Calculated properties

Calculations on KGaPH (space group P3m1) with PBEsol+D3(BJ)+SOC (remark: doubtful) yield a directionally averaged hole effective mass (harmonic mean) of 0.368 m_e.